DFT results

a-Sc0.8Zr0.2O1.6/GaN heterojunction by DFT (r2SCAN) (remark: a learned potential made the glass) → density of the insulating layer 4.080 g/cm³, relative permittivity of the insulating film at optical frequencies 4.300
a-AlO1.29N0.14/GaSb heterojunction by DFT (r2SCAN) (remark: a learned potential made the glass; this method failed its lab check) → density of the insulating layer 3.122 g/cm³, relative permittivity of the insulating film at optical frequencies 2.936